Calculated properties

compound & theory & remark & specific resistance of the spin-up channel [fΩ m²] & spin-down specific resistance [fΩ m²] \\
\hline
Σ17 (410)[001] symmetric tilt grain boundary in CsCl-type RuAl & LDA + Landauer transport & the same calculation in r2SCAN missed its lab check on pure metals' clean boundaries; a lower structure may exist; its magnetic state is unsure & 1.99 & 2.02 \\